Calculated properties

Formula	Space group	Functional	Result
orthorhombic Pb2FePuO8 (lead iron plutonium oxide)	Cmmm, #65	r²SCAN	electron DOS effective mass 6.1 mₑ; CB effective density of states at 300 K 3.8e+20 cm^-3; ΔE to next CB (same spin) 0.19 eV; effective mass of a hole (m*h) 3.2 mₑ; m*_DOS,h 3.1 mₑ; effective density of states in the valence band at 300 K 1.4e+20 cm^-3
monoclinic Li3SmTb2Te6 (lithium samarium terbium telluride)	C2/m, #12	r2SCAN+rVV10	electron DOS effective mass 1.0 mₑ; CB effective density of states at 300 K 2.6e+19 cm^-3; E_CB2 − E_CB1 0.50 eV; effective mass of a hole (m*h) 0.55 mₑ; m*_DOS,h 1.3 mₑ; effective density of states in the valence band at 300 K 3.7e+19 cm^-3
monoclinic Pb4Te3I2	C2/m, #12	r2SCAN+rVV10	electron DOS effective mass 0.40 mₑ; CB effective density of states at 300 K 6.4e+18 cm^-3; E_CB2 − E_CB1 0.30 eV; effective mass of a hole (m*h) 0.22 mₑ; m*_DOS,h 0.66 mₑ; effective density of states in the valence band at 300 K 1.3e+19 cm^-3
tetragonal Ge3O4	P42/mbc, #135	r²SCAN	electron DOS effective mass 0.38 mₑ; CB effective density of states at 300 K 5.9e+18 cm^-3; E_CB2 − E_CB1 0.15 eV; effective mass of a hole (m*h) 2.1 mₑ; m*_DOS,h 5.4 mₑ; effective density of states in the valence band at 300 K 3.1e+20 cm^-3
tetragonal Ca4TcN5 (calcium technetium nitride)	I4, #79	r²SCAN	electron DOS effective mass 11 mₑ; CB effective density of states at 300 K 9.3e+20 cm^-3; E_CB2 − E_CB1 0.56 eV; effective mass of a hole (m*h) 4.3 mₑ; m*_DOS,h 9.2 mₑ; effective density of states in the valence band at 300 K 7e+20 cm^-3
orthorhombic Ba2Nd2Fe4O11 (barium neodymium iron oxide)	Cmmm, #65	r2SCAN+U	electron DOS effective mass 2.0 mₑ; CB effective density of states at 300 K 7.1e+19 cm^-3; ΔE to next CB (same spin) 0.18 eV; effective mass of a hole (m*h) 2.3 mₑ; m*_DOS,h 5.6 mₑ; effective density of states in the valence band at 300 K 3.4e+20 cm^-3
monoclinic K2GeSe4	P21/c, #14	r2SCAN+rVV10	electron DOS effective mass 6.0 mₑ; CB effective density of states at 300 K 3.7e+20 cm^-3; E_CB2 − E_CB1 0.00 eV; effective mass of a hole (m*h) 3.6 mₑ; m*_DOS,h 4.9 mₑ; effective density of states in the valence band at 300 K 2.7e+20 cm^-3
Fr2NaNpCl6	Fm-3m	r2SCAN+rVV10	electron DOS effective mass 23 mₑ; CB effective density of states at 300 K 2.7e+21 cm^-3; ΔE to next CB (same spin) 0.00 eV; ΔE from CBM to opposite-spin CBM 0.82 eV; effective mass of a hole (m*h) 17 mₑ; m*_DOS,h 16 mₑ
tetragonal RaEu2PdO5 (radium europium palladium oxide)	P4/mbm, #127	r²SCAN	electron DOS effective mass 7.2 mₑ; CB effective density of states at 300 K 4.9e+20 cm^-3; ΔE to next CB (same spin) 0.00 eV; ΔE from CBM to opposite-spin CBM 2.43 eV; effective mass of a hole (m*h) 6.8 mₑ; m*_DOS,h 6.8 mₑ
triclinic NBrCl	P-1, #2	r2SCAN+rVV10	electron DOS effective mass 4.8 mₑ; CB effective density of states at 300 K 2.6e+20 cm^-3; E_CB2 − E_CB1 0.33 eV; effective mass of a hole (m*h) 1.8 mₑ; m*_DOS,h 2.4 mₑ; effective density of states in the valence band at 300 K 9.6e+19 cm^-3
triclinic C14H8Cd3N10S6	P-1, #2	r2SCAN+rVV10	electron DOS effective mass 13 mₑ; CB effective density of states at 300 K 1.2e+21 cm^-3; E_CB2 − E_CB1 0.07 eV; effective mass of a hole (m*h) 13 mₑ; m*_DOS,h 9.6 mₑ; effective density of states in the valence band at 300 K 7.4e+20 cm^-3
hexagonal RbAs4O6F	P6/mmm, #191	r2SCAN+rVV10	electron DOS effective mass 2.5 mₑ; CB effective density of states at 300 K 1e+20 cm^-3; E_CB2 − E_CB1 0.90 eV; effective mass of a hole (m*h) 3.6 mₑ; m*_DOS,h 10 mₑ; effective density of states in the valence band at 300 K 8.3e+20 cm^-3
cubic LiIn3Cl6 (lithium indium chloride)	Fm-3m, #225	r2SCAN+rVV10	electron DOS effective mass 0.55 mₑ; CB effective density of states at 300 K 1e+19 cm^-3; E_CB2 − E_CB1 2.80 eV; effective mass of a hole (m*h) 1.1 mₑ; m*_DOS,h 3.1 mₑ; effective density of states in the valence band at 300 K 1.4e+20 cm^-3
monoclinic CsCdZnCl5 (cesium cadmium zinc chloride)	C2/c, #15	r2SCAN+rVV10	electron DOS effective mass 0.46 mₑ; CB effective density of states at 300 K 7.9e+18 cm^-3; E_CB2 − E_CB1 1.66 eV; effective mass of a hole (m*h) 4.2 mₑ; m*_DOS,h 8.2 mₑ; effective density of states in the valence band at 300 K 5.8e+20 cm^-3
monoclinic Li5GeP3	P21/c, #14	r²SCAN	electron DOS effective mass 2.0 mₑ; CB effective density of states at 300 K 7.1e+19 cm^-3; E_CB2 − E_CB1 0.00 eV; effective mass of a hole (m*h) 0.76 mₑ; m*_DOS,h 1.1 mₑ; effective density of states in the valence band at 300 K 2.8e+19 cm^-3
monoclinic Na2LiPaS4 (sodium lithium protactinium sulfide)	P2/m, #10	r²SCAN	electron DOS effective mass 12 mₑ; CB effective density of states at 300 K 9.8e+20 cm^-3; E_CB2 − E_CB1 0.08 eV; effective mass of a hole (m*h) 1.8 mₑ; m*_DOS,h 5.4 mₑ; effective density of states in the valence band at 300 K 3.1e+20 cm^-3
rhombohedral CsCo2SbBr8	R-3, #148	r2SCAN+U+rVV10	electron DOS effective mass 13 mₑ; CB effective density of states at 300 K 1.2e+21 cm^-3; ΔE to next CB (same spin) 0.17 eV; effective mass of a hole (m*h) 7.0 mₑ; m*_DOS,h 11 mₑ; effective density of states in the valence band at 300 K 9.4e+20 cm^-3
tetragonal Mg30NiMnO32 (magnesium nickel manganese oxide)	P4/mmm, #123	r2SCAN+U	electron DOS effective mass 14 mₑ; CB effective density of states at 300 K 1.3e+21 cm^-3; ΔE to next CB (same spin) 0.01 eV; ΔE from CBM to opposite-spin CBM 0.77 eV; effective mass of a hole (m*h) 22 mₑ; m*_DOS,h 10 mₑ
triclinic C13H15F5OZn	P-1, #2	r2SCAN+rVV10	electron DOS effective mass 6.3 mₑ; CB effective density of states at 300 K 3.9e+20 cm^-3; E_CB2 − E_CB1 0.08 eV; m*_DOS,h 17 mₑ; effective density of states in the valence band at 300 K 1.8e+21 cm^-3; ΔE(VB1–VB2) 0.04 eV
monoclinic CsNaAgH3 (cesium sodium silver hydride)	P21/m, #11	r²SCAN	electron DOS effective mass 0.72 mₑ; CB effective density of states at 300 K 1.5e+19 cm^-3; E_CB2 − E_CB1 0.36 eV; effective mass of a hole (m*h) 2.9 mₑ; m*_DOS,h 6.9 mₑ; effective density of states in the valence band at 300 K 4.6e+20 cm^-3
monoclinic LiGd2OsO6 (lithium gadolinium osmium oxide)	P21/c, #14	r²SCAN	electron DOS effective mass 10 mₑ; CB effective density of states at 300 K 8.2e+20 cm^-3; ΔE to next CB (same spin) 0.00 eV; effective mass of a hole (m*h) 10 mₑ; m*_DOS,h 11 mₑ; effective density of states in the valence band at 300 K 9.5e+20 cm^-3
triclinic C11H19Cl2NO3RuS2	P-1, #2	r2SCAN+rVV10	electron DOS effective mass 6.7 mₑ; CB effective density of states at 300 K 4.3e+20 cm^-3; E_CB2 − E_CB1 0.06 eV; effective mass of a hole (m*h) 26 mₑ; m*_DOS,h 15 mₑ; effective density of states in the valence band at 300 K 1.4e+21 cm^-3
Ca6N2Te3	R-3c	r2SCAN+rVV10	electron DOS effective mass 3.9 mₑ; CB effective density of states at 300 K 1.9e+20 cm^-3; E_CB2 − E_CB1 0.00 eV; effective mass of a hole (m*h) 0.58 mₑ; m*_DOS,h 0.64 mₑ; effective density of states in the valence band at 300 K 1.3e+19 cm^-3
monoclinic FeAlBr6 (iron aluminum bromide)	Cm, #8	r2SCAN+U+rVV10	electron DOS effective mass 10 mₑ; CB effective density of states at 300 K 8.2e+20 cm^-3; ΔE to next CB (same spin) 0.03 eV; effective mass of a hole (m*h) 5.0 mₑ; m*_DOS,h 7.9 mₑ; effective density of states in the valence band at 300 K 5.5e+20 cm^-3
Sr4P2Te	Fd-3m	r2SCAN+rVV10	electron DOS effective mass 0.47 mₑ; CB effective density of states at 300 K 8e+18 cm^-3; E_CB2 − E_CB1 0.76 eV; effective mass of a hole (m*h) 3.6 mₑ; m*_DOS,h 9.5 mₑ; effective density of states in the valence band at 300 K 7.3e+20 cm^-3
rhombohedral PdPt3S8 (palladium platinum sulfide)	R-3m, #166	r2SCAN+rVV10	electron DOS effective mass 0.88 mₑ; CB effective density of states at 300 K 2.1e+19 cm^-3; E_CB2 − E_CB1 0.56 eV; effective mass of a hole (m*h) 1.4 mₑ; m*_DOS,h 8.0 mₑ; effective density of states in the valence band at 300 K 5.7e+20 cm^-3
orthorhombic CaAgScTe3 (calcium silver scandium telluride)	Cmcm, #63	r2SCAN+rVV10	electron DOS effective mass 1.0 mₑ; CB effective density of states at 300 K 2.5e+19 cm^-3; E_CB2 − E_CB1 0.00 eV; effective mass of a hole (m*h) 0.52 mₑ; m*_DOS,h 0.99 mₑ; effective density of states in the valence band at 300 K 2.5e+19 cm^-3
SmCuTeS	Pbca	r²SCAN	electron DOS effective mass 0.31 mₑ; CB effective density of states at 300 K 4.4e+18 cm^-3; E_CB2 − E_CB1 0.47 eV; effective mass of a hole (m*h) 0.71 mₑ; m*_DOS,h 1.0 mₑ; effective density of states in the valence band at 300 K 2.7e+19 cm^-3
rhombohedral MgMnSc4S8 (magnesium manganese scandium sulfide)	R3m, #160	r²SCAN	electron DOS effective mass 1.6 mₑ; CB effective density of states at 300 K 4.9e+19 cm^-3; ΔE to next CB (same spin) 0.00 eV; effective mass of a hole (m*h) 14 mₑ; m*_DOS,h 12 mₑ; effective density of states in the valence band at 300 K 1.1e+21 cm^-3
monoclinic Cs2GeOS2	C2/m, #12	r2SCAN+rVV10	electron DOS effective mass 0.46 mₑ; CB effective density of states at 300 K 7.9e+18 cm^-3; E_CB2 − E_CB1 0.93 eV; effective mass of a hole (m*h) 2.6 mₑ; m*_DOS,h 3.3 mₑ; effective density of states in the valence band at 300 K 1.5e+20 cm^-3
orthorhombic NaMnPaSe4 (sodium manganese protactinium selenide)	Imma, #74	r2SCAN+rVV10	electron DOS effective mass 16 mₑ; CB effective density of states at 300 K 1.6e+21 cm^-3; ΔE to next CB (same spin) 0.00 eV; effective mass of a hole (m*h) 2.0 mₑ; m*_DOS,h 5.9 mₑ; effective density of states in the valence band at 300 K 3.6e+20 cm^-3
orthorhombic cadmium selenate (CdSeO4)	Pmn21, #31	r²SCAN	electron DOS effective mass 0.35 mₑ; CB effective density of states at 300 K 5.3e+18 cm^-3; E_CB2 − E_CB1 2.63 eV; effective mass of a hole (m*h) 4.6 mₑ; m*_DOS,h 7.6 mₑ; effective density of states in the valence band at 300 K 5.3e+20 cm^-3